{"compound": "rocksalt GaTe", "system": "germanium replacing gallium, substitution level 1/27", "method": "hybrid DFT (HSE06)", "substitution energy [eV]": 0.53}
{"compound": "anatase TiO2", "system": "phosphorus replacing oxygen, substitution level 1/20", "method": "DFT (PBEsol)", "substitution energy [eV]": 7.16}